PET-OMat-S (machine-learned potential) gives PdNiSi [F-43m, No. 216] an elastic stiffness c11 of 162.6 GPa, an elastic stiffness c12 of 147.2 GPa and an elastic stiffness c44 of -7.61 GPa.